LAK predicts that N replacing O in the Ti3AlC(001)/m-HfO2(001)/Ti3AlC(001) MIM stack (in m-HfO2, 4.6 Å from the outermost atomic plane of the electrode at interface 1, coordinated by 3 Hf, 7.5×10¹³ cm⁻²) (remark: one site in one model) has a charge state at the electrode's Fermi level of -1 e, a number of Bader electrons that the electrode gains from the defect of -0.28 and a Bader charge of the N atom of -1.82 e.
r2SCAN predicts that an O atom (bonded to 4 In at 2.10 to 2.30 Å) in amorphous indium gallium zinc oxide with an atomic ratio of In:Ga:Zn = 3:1:2 (sample 2, generated by quenching, no defect introduced) (remark: such values missed their lab check; a learned potential made the glass) has a quadrupole coupling C_Q of ¹⁷O of 1.55 MHz and a field-gradient asymmetry η of 0.48.
r2SCAN predicts that an O atom (bonded to 1 In, 1 Ga and 2 Zn; 3.68 Å from the defect) at an O vacancy holding one H (charge +1; as H on metal; the missing O was bonded to 3 In and 1 Zn; nearest metals In at 2.1 Å, In at 2.3 Å, Zn at 2.3 Å, In at 2.4 Å and Zn at 3.2 Å) in amorphous indium gallium zinc oxide with an atomic ratio of In:Ga:Zn = 4:2:3 (remark: not checked against measurements; a learned potential made the glass; without the cell's charged background, about 0.2 eV higher per unit of positive charge; with the core hole its sign may differ) has an initial-state O 1s binding-energy shift (relative to its element's mean in the defect-free film) of 0.93 eV and an initial-state O 1s binding-energy shift (relative to the same atom without the defect) of 0.04 eV.
ωB97M-V//ωB97X-D3(BJ) gives gaseous FeCpCl(CO) (name: carbonylchloro(cyclopentadienyl)iron) (remark: a ground state's spin is unsure) a Fe 3d share of the extra electron's orbital in the relaxed anion of 70 %, a C 2p share of the extra electron's orbital in the relaxed anion of 14 %, a O 2p share of the extra electron's orbital in the relaxed anion of 7 %, a Cl 3p share of the extra electron's orbital in the relaxed anion of 5 % and a root-mean-square radius of the extra electron's orbital in the relaxed anion of 1.5 Å.